Simulation summary

With RPBE, we obtain for a single Ir adatom on Fe(100) an adatom–surface-atom exchange energy of 0.029 eV. Calculations on a single Ta adatom on Au(111) under 1.5% of biaxial compression with r2SCAN+rVV10 (remark: the adatom is metastable, as it's lower once it enters or rearranges the surface) yield an adatom–surface-atom exchange energy of -3.035 eV. Calculations on Zr_1 on Mo(211) with r2SCAN+rVV10 (remark: the program warned about an electronic state; the slab's magnetism may be an artefact) yield an adatom–surface-atom exchange energy of 0.047 eV. Calculations on one adsorbed Mn atom on a (110)-oriented Cu substrate compressed by 1.5% along both in-plane directions with r2SCAN+rVV10 yield an adatom–surface-atom exchange energy of -0.081 eV. With r2SCAN+rVV10, we obtain for a single W adatom on two layers of pseudomorphic Pt on Ir(111) (remark: the added element's arrangement is assumed) an adatom–surface-atom exchange energy of -2.307 eV. With r2SCAN+rVV10, we obtain for Zn_1 on Al(110) an adatom–surface-atom exchange energy of -0.049 eV. Calculations on a single Fe adatom on W(211) with DFT-PBEsol yield an adatom–surface-atom exchange energy of 0.796 eV.